crystal  symmetry  functional  imaginary part of the interband dielectric function at 0.5 eV  imaginary part of the interband dielectric function at 0.75 eV  imaginary part of the interband dielectric function at 1 eV  imaginary part of the interband dielectric function at 1.25 eV  imaginary part of the interband dielectric function at 1.5 eV  imaginary part of the interband dielectric function at 2 eV
TiCoRhGa  F-43m  r²SCAN  35  21  15  16  18  17
Ca2Rh4GaAs3  P-4m2  r²SCAN  64  54  37  31  20  13